Formula	Theory	Remark	0 K thermochemical limit for the reaction [eV]
gas-phase DI process e⁻ + V(NH$_2$)$_3$ → 2e⁻ + V(NH$_2$)$_2$⁺ + NH$_2$	PBE0-D3(BJ)//ωB97X-D3(BJ)	not checked against measurements	10.25
gas-phase ion-pair formation e⁻ + InMe(CF3) → In(CF3)⁺ + CH3⁻ + e⁻	PBE0-D3(BJ)//ωB97X-D3(BJ)	not checked against measurements	8.96